Q: What does r2SCAN+rVV10 give for C₁₂H₂₀CuN₁₀O₆ (No. 2)?
A: The hole eff. mass (25° from [10−1]) is 9.3 m_0 and the hole eff. mass (14° from [110]) is 20 m_0.

Q: What does r²SCAN give for NaAgCu₂Cl₄ (No. 121)?
A: The valence-band hole effective mass within the ab plane is 2.5 m_0 and the hole effective mass along the c axis is 6.6 m_0.

Task: estimate the r2SCAN+rVV10 result for C₆H₇O₂P (No. 33).
Answer: b-axis hole effective mass 1.6 m_0 and hole effective mass along the a axis 11 m_0

Q: What does r²SCAN give for Li₄Y₃InS₈ (No. 166)?
A: The valence-band hole effective mass within the ab plane is 2.3 m_0 and the hole effective mass along the c axis is 0.48 m_0.

Task: estimate the r2SCAN+rVV10 result for Tl₂AuInBr₆ (No. 1).
Answer: valence-band hole effective mass at an angle of 2° to c 1.3 m_0, hole effective mass at 14° from the a* axis 1.5 m_0 and m_h* (2° from b*) 2.3 m_0

Q: What does r2SCAN+rVV10 give for NaNbCl₆ (No. 14)?
A: The b-axis hole effective mass is 3.5 m_0, the valence-band hole effective mass at an angle of 13° to the reciprocal axis c* is 4.2 m_0 and the effective hole mass along a direction 13° from the a axis is 13 m_0.

Q: What does r²SCAN give for ErWB₄ (No. 55)?
A: The hole effective mass along the c axis is 0.15 m_0, the hole effective mass along the a axis is 0.87 m_0 and the b-axis hole effective mass is 2.2 m_0.

Q: What does r2SCAN+rVV10 give for C26H36B10O8 (P-1)?
A: The valence-band hole effective mass at an angle of 12° to c is 0.71 m_0 and the effective hole mass along a direction 18° from the a axis is 5.0 m_0.

Task: estimate the r2SCAN+rVV10 result for K3Sr2NpS6 (C2/m).
Answer: hole effective mass along the a axis 2.8 m_0

Q: What does r2SCAN+rVV10 give for SmYGeI2 (P3m1)?
A: The valence-band hole effective mass within the ab plane is 0.68 m_0 and the hole effective mass along the c axis is 8.8 m_0.

Q: What does r2SCAN+rVV10 give for K2Pt(SH)6 (P-3)?
A: The valence-band hole effective mass within the ab plane is 9.9 m_0 and the hole effective mass along the c axis is 7.8 m_0.

Q: What does r2SCAN+U give for CsBaMnO₄ (No. 62)?
A: The b-axis hole effective mass is 3.6 m_0, the hole effective mass along the a axis is 9.8 m_0 and the hole effective mass along the c axis is 16 m_0.